OH-terminated amorphous SiO2 (4.1 OH nm⁻²), reaction BuCCH → C6H10(HO)* (in which the surface's Si-O bond parts, with what it took from the surface in brackets; BuCCH = 1-hexyne), 1.45 nm² surface unit cell
functional: r²SCAN+rVV10
remark: one patch of a glass that a learned potential made; the slab has a lower form
length of the new C-Si bond in the product: 1.80 Å
length of the new C-O bond in the product: 1.35 Å

otherwise H-saturated 4H-SiC(0001), reaction C3H8(g) → CH(CH3)2* + H* (dissociative adsorption) at two neighbouring top atoms (bare Si and bare Si), surface cell area 0.98 nm²
functional: r²SCAN+rVV10
length of the new C-Si bond in the product: 1.94 Å
length of the new H-Si bond in the product: 1.49 Å

2×1-reconstructed Si(001) with rebonded SB steps, otherwise H-terminated, reaction C2H2(g) → C2H2* (addition to dangling bonds; one C atom bonds to each site) at two neighbouring rebonded atoms at a step's foot (bare Si and bare Si), surface cell area 4.73 nm²
functional: r²SCAN+rVV10
length of the new C-Si bond in the product (shorter of two): 1.91 Å
length of the new C-Si bond in the product (longer of two): 1.91 Å